First-principles data

rhombohedral BaGa2GeO6 (space group R-3) (R-3 ordered phase, 33% dissimilar pairs) was studied in TM (remark: doubtful: it includes the strain energy of another functional's geometry), where its relative energy vs. the R-3 ordering with 67% heteroatomic pairs equals 83.62 meV atom⁻¹.